When aqueous [Ce(C2F3O2)(H2O)8]²⁺ (tricapped trigonal prismatic, doublet, ligand bound by 1 carboxyl O; ligand, in any protonation state: trifluoroacetate) is calculated with ωB97M-V/SMD//B3LYP-D4 with no outer waters, the ε_HOMO is -9.191 eV, the lowest unoccupied molecular orbital (LUMO) energy (state may be diffuse) is 0.251 eV, the continuum solvation energy is -972.3 kJ/mol and the dipole moment about the center of mass is 23.72 D.